Simulation summary

- monoclinic zirconia, point defect Sr_Zr, charge -1, spin 1/2, about C1 symmetry, nucleus: Zr with 7 O at 2.05 to 2.26 Å, 6.83 Å from the atom with the most spin: r2SCAN on HSE06 geometries (remark: this charge is never the stable one; the isotropic part lacks core polarization; in a test radical the isotropic part was over 25% off the all-electron value) anisotropic component (A∥ − A_iso)/2 of the ⁹¹Zr hyperfine tensor -0.34 MHz